First-principles data

PBE predicts that the (11-20) surface of RbLaO2 (R-3m) (5.6 Å film) has an EA of 1.40 eV. LDA predicts that a H dopant on a N site (HN) (next to 3 Ti and 3 Zr) in Ti₂Zr₂CN₃ (R3̄m) (substitution level 1/12) (remark: doubtful: it includes the strain energy of another functional's geometry) has a substitution energy of 2.58 eV. revPBE predicts that β-quartz GeO₂ (P6₂22) has a calculated band gap of 2.76 eV. Measurements on GeO2 (rutile, P42/mnm) find a band gap of 4.68 eV. r²SCAN+D3(BJ) gives an atomically thin sheet of ordered Hf₀.₅Zr₀.₅Se₂ (C2/m) (number of layers: 2) an ionisation energy of 5.92 eV. LDA predicts that Y4As2S3 (P-6m2) has a B0 of 73 GPa. PBE predicts that YLaO₃(112̄0) surface (P3m1) (t_film = 3.8 Å) has an ionisation energy of 4.32 eV. r2SCAN gives a F dopant on an O site (FO) (site 4 of 4) in MoRe₃O₁₂ (P4/mmm) (substitution level 1/24) a N(E) within ~0.4 eV of EF of 0.223 states/eV per atom. r²SCAN+D3(BJ) gives InCdScO₄(112̄0) surface (R3m) (t_film = 8.5 Å) a calculated smallest valence-to-conduction band gap at the same k-point of 2.054 eV. LDA gives TiGe(0001) surface (P6₃/mmc) (t_film = 15.2 Å) a DOS at EF of 0.495 states/eV per atom. revPBE predicts that IrSbS (Pmn21) has an orientationally averaged effective hole mass (harmonic average) of 0.527 m0. HSE06@PBE predicts that ordered Na₁.₅Li₁.₅Sb(112̄0) surface (P3m1) (t_film = 10.1 Å) has an EA of 2.46 eV. PBEsol predicts that I substituting for Se (3-fold site) in Bi2Sb2Se3Te3 (P-1) (1 in 9) has a lattice constant a of 4.234 angstrom, a b-axis lattice constant of 7.331 angstrom, a length of lattice vector c of 10.26 angstrom, an average bond length at the dopant site (3 nearest neighbors) of 3.185 angstrom and a change in cell volume per atom of 2.529 %. PBE+D3(BJ) predicts that an atomically thin sheet of Mo₂WS₃Se₃ (Cm) (1-layer-thick film) (remark: doubtful) has an ionisation energy of 5.35 eV. PBEsol gives the (100) surface of Co3Pd (Imm2) (7.7 Å film) a N(E) within ~0.2 eV of EF of 1.085 states/eV per atom, a spin polarization P close to the Fermi level of -82.47 % and a largest local magnetic moment (spin contribution) of 2.015 μB. r2SCAN gives monoclinic Ga₂O₃(001) surface (t_film = 5.6 Å) an EA of 5.01 eV. Measurements on Ga2O3 (C2/m) find an electron affinity of 4 eV. HSE06 gives ordered Hf₀.₅Ti₀.₅Se₂(010) surface (P2₁/m) (t_film = 7.7 Å) a calculated smallest valence-to-conduction band gap at the same k-point of 1.675 eV.